First-principles data

Formula, System, Method, Remark, "Stable defect charge at E_F − E_V = 0, with E_V that of Al0.25Ga0.75N [e]"
an N vacancy near the interface of SiO2 on the polar faces of Al0.25Ga0.75N, "1.3 Å into the Al0.25Ga0.75N from interface 1, the metal face, (0001), of Al0.25Ga0.75N against SiO2", HISS, one site in one model; shallow levels aren't counted; the defect moves or rebonds away from this site, 3